Simulation summary

Crystal; Space group; System; Functional; Average volume per atom [Å3/atom]
Cd4ZnHgSe6; P1; -; SevenNet-0+D3(BJ) (machine-learned potential); 27.8
Zr4AgC2Bi; P-6m2; -; MACE-MPA-0 (machine-learned potential); 18.2
W4CuAgGa2; Pm; +3% biaxial strain in the (001) plane; HSE06; 16.1
WReS4; P-6m2; -; r²SCAN+D3(BJ); 18.0